{"formula": "LaCuI4", "sg": "P4/nbm", "case": "(102) face", "xc": "r2SCAN+D4", "surface formation energy [J/m^2]": 0.13}